Formula; Symmetry; Theory; Bulk elastic modulus [GPa]
tetragonal NaHf4Cu2Si4P2Se2Cl; No. 139; r²SCAN+rVV10; 77